Simulation summary

formula; symmetry; method; formation energy [eV/atom]
Hf3WSe5Te3; P3m1; rVV10; -0.79
Mg2Co3As; R-3m; rev-vdW-DF2; -0.20